Computed values

Crystal, Space group, System, observed, Method, Remark, Result
Be2Si2PSb3, C2, -, -, PET-OMat-S (machine-learned potential), -, bulk modulus B 65 GPa
TaGe2, P6222, -, "band gap 0 eV (C40, a metal, no gap)", HSE12s, -, calculated band gap 0.00 eV
Ga4LaSr, "I-4m2, no. 119", -, -, PET-MAD-S 1.6 (machine-learned potential), -, enthalpy of formation -0.70 eV/atom
ordered Mg0.4Cd0.6S0.2Se0.8, "Imm2, no. 44", -, -, r²SCAN, -, enthalpy of formation -1.05 eV/atom
Hg2Ag2LaMg, "P-3m1, no. 164", -, -, r²SCAN, without LO-TO splitting, ω_max(Γ) 185 cm⁻¹
Hf2ZrCaO7, "C2, no. 5", "+2% equibiaxial strain in (001), other strain components zero", -, HSE, -, calculated band gap 5.99 eV
Ca2OS, "R-3m, no. 166", -, -, DFT-LDA, doubtful: it includes the strain energy of another functional's geometry, enthalpy of formation -2.68 eV/atom
Ti3NbGa2N2, P3m1, -, -, SevenNet-0 (machine-learned potential), without LO-TO splitting, ω_max(Γ) 549 cm⁻¹
Ru3NbSi2, "P4/mmm, no. 123", -, -, GGA-PBEsol, -, mean atomic volume 13.3 Å³/atom
Cu3InS2, "C2/m, no. 12", -, -, r²SCAN, -, lowest ω_opt(Γ) (< 0 if imaginary) -32.21 cm⁻¹
InGaPSb, R3m, +1.2% uniaxial strain along [0001], -, GGA-PBEsol, without LO-TO splitting, ω_max(Γ) 314 cm⁻¹
AcMgGeBr, "R-3m, no. 166", -, -, HSE06+D3(BJ), -, calculated band gap 1.35 eV